First-principles data

According to PBEsol ΔSCF on HSE06 geometries, a Si atom (bonded to 3 O at 1.59 to 1.65 Å and 1 N at 1.72 Å; 3.5 Å from the defect's centre; 1.7 Å into the amorphous SiO2 from the interface at the Si face (0001) of 4H-SiC) at interstitial H (charge +1; 1.4 Å into the amorphous SiO2 from the interface at the Si face (0001) of 4H-SiC) in a stack of 4H-SiC substrate with its polar faces covered by nitrided SiO2 (remark: atoms' shifts narrowly missed their lab check; one small model of the interface; the frozen core made Si's shifts 12% too large in test molecules) has a core-level Si 2p binding-energy shift (relative to the same atom without the defect) of 0.45 eV, an initial-state part of the Si 2p shift (relative to the same atom without the defect) of 0.48 eV and a final-state (screening) part of the Si 2p shift (relative to the same atom without the defect) of -0.03 eV.

At the r2SCAN ΔSCF on HSE06 geometries level, a Si atom (bonded to 4 O at 1.59 to 1.69 Å; 2.5 Å from the defect's centre; 0.9 Å into the amorphous SiO2 from the SiO2/Hf0.5Zr0.5O2 interface nearest the channel's lower face) at interstitial H (charge -1; 1.6 Å into the amorphous Hf0.5Zr0.5O2 from the SiO2/Hf0.5Zr0.5O2 interface nearest the channel's lower face) in a stack of Si(001)/SiO2/Hf0.5Zr0.5O2 stack (remark: atoms' shifts narrowly missed their lab check; one small model of the interface; includes a wider rearrangement of the stack; the frozen core made Si's shifts 12% too large in test molecules) shows a core-level Si 2p binding-energy shift (relative to the same atom without the defect) of -0.17 eV.

According to r2SCAN ΔSCF on HSE06 geometries, a Si atom (bonded to 4 Si at 2.35 to 2.54 Å; 4.2 Å from the defect's centre; 6.6 Å into the Si from the other interface) at interstitial H (charge -1; 8.9 Å into the Si from the interface) in a stack of Si(001)–SiO2 interface (remark: atoms' shifts narrowly missed their lab check; one small model of the interface; the frozen core made Si's shifts 12% too large in test molecules) has a core-level Si 2p binding-energy shift (relative to the same atom without the defect) of -0.75 eV.

At the PBEsol ΔSCF on HSE06 geometries level, a Si atom (bonded to 1 F at 1.62 Å, 1 O at 1.62 Å and 2 Si at 2.32 to 2.35 Å; bonded to the added F; 1.1 Å into the Si from the interface) at a regular Si-Si bond with added F (charge 0; spin moment 1 μB; 0.9 Å into the Si from the interface) in a stack of Si4O5N2 on Si(001) (remark: atoms' shifts narrowly missed their lab check; one small model of the interface; the mean of any spin-split line; a bond of the stack has broken; the frozen core made Si's shifts 12% too large in test molecules) shows a core-level Si 2p binding-energy shift (relative to the mean line inside the Si without the defect) of 1.70 eV.

According to r2SCAN ΔSCF, the Al-Si pair (Al_B–Si_B) in h-boron nitride (space group P63/mmc) (at the measured lattice, charge +1, atom: Si with 4 N at 1.63 to 1.98 Å, part of the defect) (remark: such values missed their lab check; the frozen core may make Si's shifts 10 to 20% too large) has a core-level Si 2p binding-energy shift (relative to Si on B's site at charge +1) of -0.37 eV, an initial-state part of the Si 2p shift (relative to Si on B's site at charge +1) of -0.36 eV and a final-state (screening) part of the Si 2p shift (relative to Si on B's site at charge +1) of -0.01 eV.

At the r2SCAN ΔSCF level, the N-Si pair (N_O–Si_Hf) in hafnium silicate (space group I41/amd) (charge +3, atom: Si with 4 O at 1.65 to 1.98 Å and 1 N at 1.85 Å, part of the defect) (remark: such values missed their lab check; the frozen core may make Si's shifts 10 to 20% too large) shows a core-level Si 2p binding-energy shift (relative to the perfect crystal) of 2.53 eV, an initial-state part of the Si 2p shift (relative to the perfect crystal) of 2.77 eV and a final-state (screening) part of the Si 2p shift (relative to the perfect crystal) of -0.24 eV.

At the PBEsol ΔSCF on HSE06 geometries level, a Si atom (bonded to 3 O at 1.60 to 1.63 Å and 1 Si at 2.38 Å; 1.4 Å from the defect's centre; 4.9 Å into the amorphous SiO2 from the interface) at an O vacancy (charge 0; 5.7 Å into the amorphous SiO2 from the interface) in a stack of orthorhombic Hf0.5Zr0.5O2(100) on amorphous SiO2 (remark: atoms' shifts narrowly missed their lab check; one small model of the interface; the alloy is an ordered stand-in; the frozen core made Si's shifts 12% too large in test molecules) shows a core-level Si 2p binding-energy shift (relative to the mean line inside the amorphous SiO2 without the defect) of -0.94 eV, an initial-state part of the Si 2p shift (relative to the mean line inside the amorphous SiO2 without the defect) of -0.50 eV and a final-state (screening) part of the Si 2p shift (relative to the mean line inside the amorphous SiO2 without the defect) of -0.44 eV.

According to PBEsol ΔSCF on HSE06 geometries, a Si atom (bonded to 1 O at 1.68 Å and 2 Si at 2.41 Å; 2.2 Å from the defect's centre; 0.2 Å into the Si from the interface) at an O vacancy with added 2 H (charge +2; 1.4 Å into the amorphous HfO2 from the interface) in a stack of Si(001)–HfO2 interface (remark: atoms' shifts narrowly missed their lab check; one small model of the interface; the passivant doesn't stay bonded at the defect; the frozen core made Si's shifts 12% too large in test molecules) has a core-level Si 2p binding-energy shift (relative to the same atom without the defect) of -0.50 eV, an initial-state part of the Si 2p shift (relative to the same atom without the defect) of -0.13 eV and a final-state (screening) part of the Si 2p shift (relative to the same atom without the defect) of -0.37 eV.

At the r2SCAN ΔSCF on HSE06 geometries level, a Si atom (bonded to 4 Si at 2.35 to 2.37 Å; 2.4 Å from the defect's centre; 2.0 Å into the Si0.75Ge0.25 from the interface) at a Si vacancy (charge -1; spin moment 1 μB; 3.4 Å into the Si0.75Ge0.25 from the interface) in a stack of SiO2/Si0.75Ge0.25(001) strained to Si (remark: atoms' shifts narrowly missed their lab check; one small model of the interface; the alloy is an ordered stand-in; the mean of any spin-split line; atoms move off their sites; a bond of the stack has broken; the defect has rebonded away from its first site; the frozen core made Si's shifts 12% too large in test molecules) shows a core-level Si 2p binding-energy shift (relative to the same atom without the defect) of -0.49 eV.

At the HSE06 ΔSCF on r2SCAN geometries level, the Si-Sr pair (Si_Zr–Sr_Zr) in monoclinic zirconia (charge -2, atom: Si with 4 O at 1.61 to 1.69 Å, part of the defect) (remark: such values missed their lab check; the frozen core may make Si's shifts 10 to 20% too large) shows a core-level Si 2p binding-energy shift (relative to Si on Zr's site at charge 0) of -0.70 eV.

According to PBEsol ΔSCF on HSE06 geometries, a Si atom (bonded to 2 O at 1.61 to 1.89 Å, 1 S at 2.06 Å and 1 Si at 2.35 Å; bonded to the added S; at the Si0.75Ge0.25/SiO2 interface at the channel's upper face) at a Si dangling bond (backed by one Ge, one O and one Si) with added S (charge +1; at the Si0.75Ge0.25/SiO2 interface at the channel's upper face) in a stack of HfO2/SiO2 gate stack on Si0.75Ge0.25(001) biaxially strained to Si (remark: atoms' shifts narrowly missed their lab check; one small model of the interface; the alloy is an ordered stand-in; the defect has rebonded away from its first site; the frozen core made Si's shifts 12% too large in test molecules) has a core-level Si 2p binding-energy shift (relative to the mean line inside the Si0.75Ge0.25 without the defect) of 2.40 eV, an initial-state part of the Si 2p shift (relative to the mean line inside the Si0.75Ge0.25 without the defect) of 1.96 eV and a final-state (screening) part of the Si 2p shift (relative to the mean line inside the Si0.75Ge0.25 without the defect) of 0.44 eV.

At the PBEsol ΔSCF on HSE06 geometries level, a Si atom (bonded to 2 Si at 2.40 to 2.44 Å and 1 Ge at 2.46 Å; 0.0 Å from the defect's centre; 0.2 Å into the Si0.5Ge0.5 from the Si0.5Ge0.5/SiO2 interface at the channel's upper face) at a Si dangling bond (backed by two Si and one Ge) (charge -1; 0.2 Å into the Si0.5Ge0.5 from the Si0.5Ge0.5/SiO2 interface at the channel's upper face) in a stack of HfO2/SiO2 on Si0.5Ge0.5(001) strained to Si (remark: atoms' shifts narrowly missed their lab check; one small model of the interface; the alloy is an ordered stand-in; the frozen core made Si's shifts 12% too large in test molecules) shows a core-level Si 2p binding-energy shift (relative to the mean line inside the Si0.5Ge0.5 without the defect) of -1.00 eV, an initial-state part of the Si 2p shift (relative to the mean line inside the Si0.5Ge0.5 without the defect) of -1.04 eV and a final-state (screening) part of the Si 2p shift (relative to the mean line inside the Si0.5Ge0.5 without the defect) of 0.04 eV.

At the HSE06 ΔSCF level, a Si atom (bonded to 1 H at 1.48 Å, 2 O at 1.62 to 1.64 Å and 1 Si at 2.30 Å; bonded to the added H; at the interface) at interstitial H (charge -1; 1.0 Å into the amorphous SiO2 from the interface) in a stack of SiO2/Si0.5Ge0.5(001) strained to Si (remark: atoms' shifts narrowly missed their lab check; one small model of the interface; the alloy is an ordered stand-in; includes a wider rearrangement of the stack; atoms move off their sites; the frozen core made Si's shifts 12% too large in test molecules) shows a core-level Si 2p binding-energy shift (relative to the same atom without the defect) of -0.77 eV.

At the r2SCAN ΔSCF on HSE06 geometries level, a Si atom (bonded to 3 O at 1.60 to 1.62 Å and 1 N at 1.69 Å; 4.2 Å from the defect's centre; 0.4 Å into the amorphous SiO2 from the interface) at interstitial O (charge 0; 0.5 Å into the amorphous Si3N4 from the interface) in a stack of SiO2/Si3N4 (remark: atoms' shifts narrowly missed their lab check; one small model of the interface; the frozen core made Si's shifts 12% too large in test molecules; includes this model's interface dipole) shows a core-level Si 2p binding-energy shift (relative to the mean line inside the amorphous Si3N4 without the defect) of 0.68 eV.

At the HSE06 ΔSCF level, a Si atom (bonded to 3 O at 1.61 to 1.62 Å and 1 N at 1.71 Å; bonded to the added N; 3.3 Å into the amorphous SiO2 from the interface) at an O vacancy with added N (charge 0; spin moment 1 μB; 1.8 Å into the amorphous SiO2 from the interface) in a stack of SiO2 on InGaZnO4 (both amorphous, model 2) (remark: atoms' shifts narrowly missed their lab check; one small model of the interface; the mean of any spin-split line; the frozen core made Si's shifts 12% too large in test molecules) shows a core-level Si 2p binding-energy shift (relative to the same atom without the defect) of -0.09 eV.

At the HSE06 ΔSCF level, a Si atom (bonded to 3 O at 1.57 to 1.67 Å and 1 N at 1.80 Å; 2.1 Å from the defect's centre; 1.1 Å into the amorphous SiO2 from the interface at the N face (000-1) of GaN) at an O vacancy (charge +2; 1.3 Å into the amorphous SiO2 from the interface at the N face (000-1) of GaN) in a stack of SiO2 on the polar faces of GaN (remark: atoms' shifts narrowly missed their lab check; one small model of the interface; includes a wider rearrangement of the stack; the frozen core made Si's shifts 12% too large in test molecules) shows a core-level Si 2p binding-energy shift (relative to the mean line inside the amorphous SiO2 without the defect) of 0.07 eV.